DFT results

crystal, space group, case, functional, result, observed
tin carbide, No. 186, -, DFT-PBEsol, density 6.817 g/cm³; mean distance to the nearest neighbour 2.178 Å; lattice constant a 3.556 Å; lattice constant c 11.63 Å; mean distance from the Sn site to its 4 nearest neighbours 2.179 Å, -
cubic aluminum arsenide, -, -1% biaxial strain in the (001) plane, DFT-PBE, density 3.632 g/cm³; mean distance to the nearest neighbour 2.473 Å; shortest distance from As to its first shell of neighbours 2.473 Å; longest distance from As to its first shell of neighbours 2.473 Å; strain normal to the (001) plane 0.936 %, "unstrained AlAs (zincblende, F-43m): density 3.74 g/cm³ (300 K)"
KCu4O3, P4/mmm, -, DFT-PBEsol, density 5.330 g/cm³; mean distance to the nearest neighbour 2.143 Å; lattice constant a 3.685 Å; lattice constant c 7.829 Å; mean distance from the O site to its first shell of neighbours 2.105 Å, -
cesium aluminate, No. 227, +2% biaxial strain in the (001) plane, DFT-PBEsol, density 4.694 g/cm³; mean distance to the nearest neighbour 2.153 Å; shortest distance from Al to its first shell of neighbours 1.767 Å; longest distance from Al to its first shell of neighbours 1.767 Å; strain normal to the (001) plane -2.520 %, -
cubic antiperovskite Na3OI, -, +2.4% biaxial strain in the (001) plane, DFT-PBE, density 3.199 g/cm³; mean distance to the nearest neighbour 2.578 Å; shortest distance from Na to its first shell of neighbours 2.336 Å; longest distance from Na to its first shell of neighbours 2.426 Å; strain normal to the (001) plane -1.422 %, -
Ag1 Cl6 Li1 Tc1, No. 146, -, rVV10, density 3.557 g/cm³; mean distance to the nearest neighbour 2.416 Å; lattice constant a 6.294 Å; lattice constant c 17.37 Å; mean distance from the Li site to its 3 nearest neighbours 2.503 Å, -
Sn4GeSeTe4, R3m, -, DFT-PBEsol, density 6.475 g/cm³; mean distance to the nearest neighbour 2.992 Å; lattice constant a 4.338 Å; lattice constant c 53.67 Å; mean distance from the Sn site to its 6 nearest neighbours 3.118 Å, -
Ca1 Mg1 N2 Zn1, No. 13, -, DFT-PBE, density 4.025 g/cm³; mean distance to the nearest neighbour 2.191 Å; lattice constant a 6.109 Å; lattice constant b 7.015 Å; lattice constant c 6.075 Å; β of the conventional cell 90.13 °, -